First-principles data

VASP (PBEsol with hybrid band edges) gives GaAs, doped with 10^19.72 cm⁻³ Be, grown at 750 °C with anion share 0 a log₁₀(p/cm⁻³) of 19.61, a decimal logarithm of the compensation charge density in cm⁻³ of 18.67 and a dopant supersaturation of 0.207 eV. VASP (PBEsol with hybrid band edges) gives a crystal of GaSb with zinc doping of 10^20.03 per cm³, thermally annealed at 400 °C following 675 °C growth at anion share 0.85 under hydrogen at 10^−3 bar a log₁₀(p/cm⁻³) of 20.03, an acceptor binding energy of 0.0107 eV and a dopant supersaturation of -0.241 eV. Our DFT code (r²SCAN) gives aluminum-doped 4H-SiC with a doping concentration of 10^20.48 cm⁻³, grown at 2100 °C, an anion share of 0.9 and a hydrogen pressure of 10^−1 bar (remark: hydrogen from H2 or its compound with the anion, whichever gives it the lower chemical potential) a log₁₀(p/cm⁻³) of 20.48, a decimal logarithm of the compensation charge density in cm⁻³ of 16.75 and a dopant supersaturation of -0.0679 eV. VASP (PBEsol with hybrid band edges) predicts that CuI with 10^18.5 lithium dopant atoms per cubic centimetre, synthesized at 250 °C with the anion share set to 0.6 has a log₁₀(p/cm⁻³) of 18.59, an acceptor binding energy of 0.150 eV, a log10 of the solubility limit in cm⁻³ of 21.27 and a dopant supersaturation of -0.288 eV. HSE (25% exact exchange in Si, 33% in Ge) defect energies with mass action gives Ge, doped with 10^20.02 cm⁻³ Ga, grown at 650 °C a log₁₀(p/cm⁻³) of 20.02. HSE (33% exact exchange) defect energies in mass action gives Tl-doped (10^19.04 cm⁻³) SnS alloyed with 50% SnSe and grown at 300 °C with an anion share of 1 a log₁₀(p/cm⁻³) of 19.04. VASP (PBEsol with hybrid band edges) gives Si:B ([B] = 10^20.7 cm⁻³) grown at 900 °C a log₁₀(p/cm⁻³) of 20.68, a log10 of the solubility limit in cm⁻³ of 19.36 and a dopant supersaturation of 0.678 eV. VASP (PBEsol) predicts that (Be, Te) co-doped GaAs–10% GaP (10^18.85 cm⁻³ Be, 10^18.8 cm⁻³ Te) annealed at 475 °C after growth at 1000 °C in 10^−1 bar of hydrogen at anion share 0.5 has a log₁₀(p/cm⁻³) of 17.89 and a dopant supersaturation of -0.526 eV. HSE (33% exact exchange) defect energies in mass action predicts that AlSb with 10^19.95 zinc dopant atoms per cubic centimetre, synthesized at 900 °C with the anion share set to 0.6 has a log₁₀(p/cm⁻³) of 19.95 and a dopant supersaturation of -0.188 eV. VASP (PBEsol) predicts that a crystal of WS2 with niobium doping of 10^20.7 per cm³, thermally annealed at 425 °C following 1100 °C growth at anion share 0.7 under hydrogen at 10^−3.5 bar (remark: hydrogen from H2 or its compound with the anion, whichever gives it the lower chemical potential) has a log₁₀(p/cm⁻³) of 20.70, an acceptor binding energy of 0.110 eV, a log10 of the solubility limit in cm⁻³ of 20.87 and a dopant supersaturation of -0.139 eV. VASP (PBEsol with hybrid band edges) predicts that ZnTe with dopant densities of 10^17 cm⁻³ for P and 10^17.5 cm⁻³ for S after growth at 900 °C with anion share 0.6 has a log₁₀(p/cm⁻³) of 17.28, a decimal logarithm of the compensation charge density in cm⁻³ of 13.44 and a dopant supersaturation of -0.730 eV. VASP (PBEsol with hybrid band edges) gives the 4H polytype of SiC containing 10^18.5 Ga dopant atoms/cm³ after growth at 1525 °C with anion share 0.8 a log₁₀(p/cm⁻³) of 15.30, an acceptor binding energy of 0.454 eV, a decimal logarithm of the compensation charge density in cm⁻³ of 15.13 and a dopant supersaturation of 0.334 eV.